First-principles data

crystal; symmetry; system; theory; remark; result
SnCdSeTe; R3m; -; LDA; doubtful; density of states within about 0.2 eV of the Fermi level 0.221 states/eV per atom
CuPt-ordered In2PAs; -; [0001] axis strained uniaxially by +1%; PET-OMAD-S (machine-learned potential); without LO-TO splitting; highest zone-center phonon 300 cm⁻¹
GaInN2; Cm; -; PBE; -; "density 6.372 g/cm³; mean distance to the nearest neighbour 2.022 Å; lattice constant a 12.52 Å; lattice constant b 3.389 Å; lattice constant c 8.110 Å; β of the conventional cell 105.0 °"
Sc5In2N7; C2/m; ε_biax = -2.25% in the (001) plane, all other strains zero; r2SCAN; -; "energy relative to the unstrained cell 21.03 meV/atom; mean in-plane stress, positive in tension -12.81 GPa"
rock salt molybdenum monocarbide; -; -; PBE; -; "density of states within about 0.2 eV of the Fermi level 0.644 states/eV per atom; mean Fermi velocity 5.789 10⁵ m/s"
Na2MgCd; P6_3/mmc; -; r2SCAN; -; density of states within about 0.2 eV of the Fermi level 0.499 states/eV per atom
RuPd2NiGe4; Pm; -; MACE-MPA-0 (machine-learned potential); -; formation energy -0.35 eV per atom
TaTiS4; P-6m2; -; PBE; -; density of states within about 0.2 eV of the Fermi level 0.466 states/eV per atom